First-principles data

| formula | space group | system | theory | remark | highest zone-center phonon [cm-1] |
|---|---|---|---|---|---|
| SrClI | Pnma | - | r2SCAN+rVV10 | without LO-TO splitting | 190 |
| NiLi7 | Fm-3m | - | DFT-PBEsol | without LO-TO splitting | 456 |
| HfCuSn | P63mc | +2% uniaxial strain along [1-100], other dimensions held | MACE-MPA-0 (machine-learned potential) | without LO-TO splitting | 196 |
| CdWN2 | P63mc | on the lattice of ZnWN2 | DFT-PBEsol | without LO-TO splitting | 985 |
| MgSnTe$_2$ | P3m1, No. 156 | - | DFT (LDA) | without LO-TO splitting | 277 |
| AlPt$_2$Mg | I4/mmm, No. 139 | - | DFT-r2SCAN | without LO-TO splitting | 351 |
| KCd2InSe4 | I-42m | +1% biaxial strain in the (001) plane | DFT-r2SCAN | without LO-TO splitting | 219 |
| BiAcRb$_2$S$_4$ | P2/m, No. 10 | - | DFT-PBEsol | without LO-TO splitting | 251 |